Calculated properties

PET-OMat-S (machine-learned potential) gives MnCo<sub>6</sub>Ga<sub>6</sub> (space group Immm, #71) a lowest optical phonon at the zone centre (negative if imaginary) of 42.52 cm⁻¹. BEEF-vdW gives FeCoPd<sub>4</sub>Ni<sub>10</sub> (space group C2/m, #12) (uniaxially strained by +0.5% along [010]) a magnetic moment of 0.73 μB/atom.